First-principles data

Formula, System, Functional, Remark, Mean energy of the lowest majority-spin W d level in the conduction band (above the valence band edge) [eV], Bottom of the lowest majority-spin W d level in the conduction band (above the valence band edge) [eV], Top of the lowest majority-spin W d level in the conduction band (above the valence band edge) [eV], Filling of the lowest majority-spin W d level in the conduction band [%], Share on W of the lowest majority-spin W d level in the conduction band [%]
heavily tungsten-doped In₂O₃ (Ia-3) with 6.25% indium-site substitution (1.9×10²¹ cm⁻³), "periodic array of neutral dopants, site beside 6 O, at the undoped r2SCAN lattice, site symmetry 2, no spin-orbit coupling", HSE06 on r2SCAN geometries, "not checked against measurements; another form is close in energy, and other methods may prefer it", 2.93, 2.87, 2.99, 100, 72
"InGaZnO₄:W (R3m, 25% substitution on the Zn site, [W] = 3.1×10²¹ cm⁻³)", "crystal with Ga and Zn in separate layers, periodic array of neutral dopants, at the undoped r2SCAN lattice, site symmetry m, no spin-orbit coupling", r2SCAN, "not checked against measurements; another form is close in energy, and other methods may prefer it; its carriers are neither clearly free nor bound; the valence band edge is ill-defined", 2.50, 1.89, 3.59, 100, 67
"InGaZnO₄:W (R3m, 11.1% substitution on the Zn site, [W] = 1.4×10²¹ cm⁻³)", "crystal with Ga and Zn in separate layers, periodic array of neutral dopants, at the undoped r2SCAN lattice, site symmetry m, no spin-orbit coupling", LAK on r2SCAN geometries, not checked against measurements, 2.31, 2.28, 2.34, 100, 71